Calculated properties

Compound, Symmetry, Functional, Result
HfNF, P21/c, r2SCANh, formation energy per atom -2.88 eV atom⁻¹
LaYMg2Co4, Pmm2, r²SCAN, site magnetic moment (max.) 1.86 μB; magnetisation μ_0M 0.47 T; magnitude of the spin polarization at the Fermi level 9 %; energy advantage of parallel spin alignment over the best alternative arrangement 3 meV per magnetic atom